DFT results

tetragonal SnScSbS4 (I-4m2) by PBE (remark: doubtful: it includes the strain energy of another functional's geometry) → E_form -0.81 eV atom⁻¹
TeSe (C2), C2 order with 100% unlike pairs by PBEsol → E_form -0.02 eV atom⁻¹
orthorhombic Zr3TiO8 (Amm2) by PBE → E_form -3.25 eV atom⁻¹
tetragonal PZT 50/50 (P4/mmm) by SevenNet-l3i5 (machine-learned potential) → E_form -2.32 eV atom⁻¹
K2Hf4Cr2O13 (C2/m) by PBE+U → E_form -3.13 eV atom⁻¹
monoclinic MgZnO2 (Cm) by SevenNet-0 (machine-learned potential) → E_form -2.07 eV atom⁻¹
orthorhombic MgTiGeO5 (Amm2) by PBEsol → E_form -2.50 eV atom⁻¹
Hf2CS MAX phase by r2SCAN → E_form -1.55 eV atom⁻¹